First-principles data

wurtzite AlN alloyed with Ca and Zr at 16.7% and 16.7% of the cation sites, respectively, (0001) film at +2% biaxial strain, one quasi-random Al32Ca8Zr8N48 cell by r2SCAN+rVV10 => cell volume normalised by the number of cation sites 24.79 Å3, c/a 1.493, mean u parameter 0.3999, average in-plane stress (positive = tensile, negative = compressive) 5.2 GPa
Ca-substituted wurtzite Zn0.67Mg0.33O (4.17% cation-site substitution), stress-free, one quasi-random Zn30Mg16Ca2O48 cell by r2SCAN+rVV10 => cell volume normalised by the number of cation sites 23.79 Å3, c/a 1.581, mean u parameter 0.3855